Formula & Space group & Method & Remark & Electron effective mass [mₑ] \\
\hline
MgSnSe$_{2}$ & P4/nmm & DFT (LDA) & doubtful: the gap is so narrow that the bands may be inverted & 0.37 \\